DFT results

[r2SCAN] Mo4C3 [R3m], neutral Mo vacancy (site 1 of 4), 28-atom cell: density of states within about 0.4 eV of the Fermi level = 0.535 states/eV per atom
[AM05] RuRhAlSi [F-43m], neutral Ru-on-Al antisite, 32-atom cell: density of states within about 0.4 eV of the Fermi level = 0.494 states/eV per atom
[r2SCAN] rhombohedral Ti4NbCN4 [R-3m], neutral titanium monovacancy (next to 6 N), 40-atom supercell: density of states within about 0.4 eV of the Fermi level = 0.326 states/eV per atom
[r2SCAN] gamma′-NbCo3: density of states within about 0.4 eV of the Fermi level = 0.857 states/eV per atom
[HSE06] tetragonal Sc-Hf-Zr compound ScHfZr2 [P4/mmm], neutral scandium monovacancy, 32-atom supercell: density of states within about 0.4 eV of the Fermi level = 1.053 states/eV per atom
[r2SCAN] tetragonal Sc-Co-Ni-Ga compound Sc2CoNiGa10 [P4/mmm], neutral carbon interstitial, 28-atom supercell: density of states within about 0.4 eV of the Fermi level = 0.312 states/eV per atom
[r2SCAN+rVV10] rhombohedral Ni-Ag-Al compound NiAgAl3 [R3m], neutral nickel antisite on the aluminum site (next to 3 Ni), 35-atom supercell: density of states within about 0.4 eV of the Fermi level = 0.503 states/eV per atom
[r2SCAN] monoclinic Hf4CN3 [C2/m], neutral nitrogen monovacancy (site 4 of 4), 48-atom supercell: density of states within about 0.4 eV of the Fermi level = 0.249 states/eV per atom
[rMS-RPBEl] hexagonal CrV2WN4 (chromium vanadium tungsten nitride) [P-6m2], substitutional oxygen impurity at the nitrogen site (next to 3 V and 3 W), 1 out of 16: density of states within about 0.4 eV of the Fermi level = 0.566 states/eV per atom
[OFR2] tetragonal La2Au4Al3Si (lanthanum gold aluminum silicide) [P-4m2]: density of states within about 0.4 eV of the Fermi level = 0.493 states/eV per atom
[r2SCAN] LaBiRu2O6 [R3], Ge substituting for Bi, 1 in 4 (remark: doubtful: the average over energy may be far from the value at the Fermi level itself, and can even change the other way): density of states within about 0.4 eV of the Fermi level = 0.727 states/eV per atom
[LDA] Co2B [I4/mcm], Si substituting for Co, 25% Si: density of states within about 0.4 eV of the Fermi level = 0.680 states/eV per atom, spin polarisation near the Fermi level = -8.79 %, net spin moment of the cell = 0.341 μB, largest spin moment on one atom = 0.171 μB